Simulation summary

gas-phase dissociative ionisation to a cation made up of loosely bound fragments (GeH2(PH3) + e⁻ → GeH2⁺ + PH3 + 2e⁻) was studied in r2SCAN-D4//ωB97X-D3(BJ) (remark: not checked against measurements), where its thermochemical onset at 0 K equals 9.94 eV.
the gas-phase dissociative ionization e⁻ + YCl3(NCMe) → YCl2(NCMe) + Cl⁺ + 2 e⁻ (NCMe: acetonitrile) was studied in r2SCAN-D4//ωB97X-D3(BJ) (remark: not checked against measurements), where its thermochemical onset at 0 K equals 18.05 eV.
Within ωB97M-V//ωB97X-D3(BJ), the gas-phase ion-pair formation e⁻ + RuCpCl(CO) → RuCp(CO)⁺ + Cl⁻ + e⁻ (remark: not checked against measurements) is found to have a thermochemical onset at 0 K of 6.85 eV.
Within B2GP-PLYP-D3(BJ)//ωB97X-D3(BJ), the gas-phase dissociative electron attachment e⁻ + BuPO3H2 → CH3CH2CH2CH2P(O)OH⁻ + OH (parent molecule: butylphosphonic acid) (remark: not checked against measurements) is found to have a thermochemical onset at 0 K of 3.25 eV.
the gas-phase dissociative ionization e⁻ + ScCl2(OMe) → ScCl(OMe) + Cl⁺ + 2 e⁻ was studied in ωB97M-V//ωB97X-D3(BJ) (remark: not checked against measurements), where its thermochemical onset at 0 K equals 18.22 eV.
Within r2SCAN-D4//ωB97X-D3(BJ), the gas-phase dissociative ionization e⁻ + GaMe(PH3) → GaMe + PH3⁺ + 2 e⁻ (remark: not checked against measurements) is found to have a thermochemical onset at 0 K of 9.82 eV.
dissociative electron attachment to gas-phase GeF3Br yielding Br⁻ and GeF3 was studied in PBE0-D3(BJ)//ωB97X-D3(BJ) (remark: not checked against measurements), where its thermochemical onset at 0 K equals 0.10 eV.
the gas-phase dissociative ionization e⁻ + GaF3(py) → GaF2(py) + F⁺ + 2 e⁻ (py: pyridine) was studied in ωB97M-V//ωB97X-D3(BJ) (remark: not checked against measurements), where its thermochemical onset at 0 K equals 23.06 eV.
the gas-phase ion-pair dissociation e⁻ + CoCl(NH2) → Co(NH2)⁺ + Cl⁻ + e⁻ was studied in ωB97M-V//ωB97X-D3(BJ) (remark: not checked against measurements), where its thermochemical onset at 0 K equals 8.18 eV.
the gas-phase dissociative ionization e⁻ + Ir(hfac)(CO)2 → Ir(CO)2⁺ + hfac + 2 e⁻ (hfac: hexafluoroacetylacetonato) was studied in ωB97M-V//ωB97X-D3(BJ) (remark: not checked against measurements; a ground state's spin is unsure), where its thermochemical onset at 0 K equals 13.02 eV.
the gas-phase ion-pair dissociation e⁻ + ZnBrI → ZnBr⁺ + I⁻ + e⁻ was studied in PBE0-D3(BJ)//ωB97X-D3(BJ) (remark: not checked against measurements), where its thermochemical onset at 0 K equals 8.96 eV.
Within ωB97M-V//ωB97X-D3(BJ), the gas-phase ion-pair formation e⁻ + MoCp(OMe) → Mo(OMe)⁺ + Cp⁻ + e⁻ (remark: not checked against measurements) is found to have a thermochemical onset at 0 K of 9.53 eV.